First-principles data

BaPt3 (R-3m), (10-10) surface, 6.6 Å film by DFT-PBEsol -> surface energy γ 1.59 J m-2
RuPtNi2 (P4/mmm), (1 1 0) surface, 7.4 Å film by WC (remark: doubtful: it includes the strain energy of another functional's geometry) -> surface energy γ 2.90 J m-2
Be2Hf (P6/mmm), (11-20) surface, 9.4 Å film by r2SCAN+rVV10 (remark: doubtful: it includes the strain energy of another functional's geometry) -> surface energy γ 2.93 J m-2
MgTi4N5 (Immm), (001) surface, 14.9 Å film by hybrid DFT (HSE06) (remark: doubtful: it includes the strain energy of another functional's geometry) -> surface energy γ 3.14 J m-2
Au2Ag6Sb (Immm), (0 1 0) surface, 8.7 Å film by WC (remark: doubtful: it includes the strain energy of another functional's geometry) -> surface energy γ 1.16 J m-2
VNiGe (P21/m), (010) surface, 6.1 Å film by HSEsol+SOC (remark: doubtful: it includes the strain energy of another functional's geometry) -> surface energy γ 2.47 J m-2
BaMg2FeH8 (P-3m1), (10-10) surface, 11.7 Å film by DFT (r2SCAN) -> surface energy γ 0.51 J m-2
SrOs2O6 (P-31m), (11-20) surface, 10.6 Å film by hybrid DFT (HSE06) (remark: doubtful: it includes the strain energy of another functional's geometry) -> surface energy γ 0.26 J m-2
inverse Heusler Mn2CoGa (F-43m), (110) surface, 6.0 Å film by HISS (remark: doubtful: it includes the strain energy of another functional's geometry) -> surface energy γ 1.01 J m-2
MoSi2-type Au2Al (I4/mmm), (100) surface, 8.3 Å film by r2SCAN+SOC -> surface energy γ 1.31 J m-2
Mg5Rh6Sn (Cmmm), (0 1 0) surface, 13.1 Å film by DFT (r2SCAN) -> surface energy γ 1.76 J m-2
Ti2Ni2AlBi (I-42d), (1 1 0) surface, 8.3 Å film by DFT (r2SCAN) -> surface energy γ 1.81 J m-2